- diamond-cubic Ge [Fd-3m], P on Ge's site next to Sb on Ge's site, at the measured lattice, charge 0, C3v symmetry: hybrid DFT (HSE06) mean distance from P to 3 Ge neighbours (for the defect's P, 64-site cell, one k-point) 2.345 Å